Formula & Space group & Theory & Formation energy [eV/atom] \\
\hline
WVC$_2$ & P-6m2 & DFT (r2SCAN) & -0.21 \\